Calculated properties

Compound & Symmetry & Case & Theory & Remark & Result \\
\hline
CaCuP & P6$_3$/mmc & +1% biaxial strain in the (0001) plane & DFT (r2SCAN) & - & elastic strain energy 2.124 meV atom⁻¹; average in-plane normal stress (+ tensile, − compressive) 2.070 GPa \\
TaNb$_2$N$_3$ & Amm2 & -2% uniaxial strain along [100] & MACE-MPA-0 (machine-learned potential) & - & elastic strain energy 5.960 meV atom⁻¹; axial stress under uniaxial loading (tensile positive) -8.764 GPa \\
cassiterite (SnO$_2$) & - & +1% biaxial strain in the (001) plane & DFT (PBE) & - & elastic strain energy 1.896 meV atom⁻¹; average in-plane normal stress (+ tensile, − compressive) 2.312 GPa \\
Hg7SeSTe5 & Cm & +0.75% biaxial strain in the (001) plane & PET-OMAD-S (machine-learned potential) & - & elastic strain energy 0.802 meV atom⁻¹; average in-plane normal stress (+ tensile, − compressive) 0.523 GPa \\
SiO$_2$ & Ima2 & -1% biaxial strain in the (001) plane & CHGNet 0.3.0 (machine-learned potential) & - & elastic strain energy 1.048 meV atom⁻¹; average in-plane normal stress (+ tensile, − compressive) -0.922 GPa \\
NaAgO & F-43m & +1% biaxial strain in the (001) plane & DFT (PBEsol) & - & elastic strain energy 1.168 meV atom⁻¹; average in-plane normal stress (+ tensile, − compressive) 1.459 GPa \\
InAlPSb & P3m1 & -1% biaxial strain in the (11-20) plane & PET-MAD-S 1.6 (machine-learned potential) & - & elastic strain energy 1.765 meV atom⁻¹; average in-plane normal stress (+ tensile, − compressive) -1.061 GPa \\
WMoS$_2$Se$_2$ & P3m1 & -1.2% biaxial strain in the (0001) plane & SevenNet-l3i5+D3(BJ) (machine-learned potential) & - & elastic strain energy 3.921 meV atom⁻¹; average in-plane normal stress (+ tensile, − compressive) -2.846 GPa \\
IrPt$_2$PdSi$_4$ & Pm & +3% uniaxial strain along [001], other dimensions held & MACE-MPA-0 (machine-learned potential) & - & elastic strain energy 11.60 meV atom⁻¹; axial stress under uniaxial loading (tensile positive) 7.960 GPa \\
Mg$_2$Zn$_2$Si$_4$P$_3$N$_5$ & P1 & +2% uniaxial strain along [100] & PET-OMat-S (machine-learned potential) & - & elastic strain energy 4.205 meV atom⁻¹; axial stress under uniaxial loading (tensile positive) 4.914 GPa \\
layered LiTiO$_2$ & - & +1.6% uniaxial strain along [1-100] & WC & doubtful: it includes the strain energy of another functional's geometry & elastic strain energy 2.042 meV atom⁻¹ \\
MgCd$_2$ZnO$_4$ & Pm & +3.6% biaxial strain in the (001) plane, other dimensions held & MACE-MPA-0 (machine-learned potential) & - & elastic strain energy 21.33 meV atom⁻¹; average in-plane normal stress (+ tensile, − compressive) 6.161 GPa \\
Ge$_5$SiN$_8$ & F$\bar{4}$3m & -1% biaxial strain in the (001) plane & PET-MAD-S 1.6+D3(BJ) (machine-learned potential) & - & elastic strain energy 2.865 meV atom⁻¹; average in-plane normal stress (+ tensile, − compressive) -4.878 GPa \\
Cd$_2$ZnSTe$_2$ & Imm2 & -2% biaxial strain in the (001) plane & DFT-LDA & - & elastic strain energy 4.169 meV atom⁻¹; average in-plane normal stress (+ tensile, − compressive) -1.183 GPa \\
Sr$_2$MgWO$_6$ & I4/m & +1% biaxial strain in the (001) plane & DFT (PBE) & - & elastic strain energy 1.713 meV atom⁻¹; average in-plane normal stress (+ tensile, − compressive) 2.105 GPa \\
LaYO$_3$ & P$\bar{3}$m1 & +3.6% biaxial strain in the (0001) plane & RPBE+SOC & - & elastic strain energy 24.52 meV atom⁻¹; average in-plane normal stress (+ tensile, − compressive) 6.609 GPa \\